DFT results

[hybrid DFT (HSE06)] orthorhombic KNaPdS2(010) surface (space group Cmc21), 11.0 Å thin film: specific surface energy = 0.5 J m-2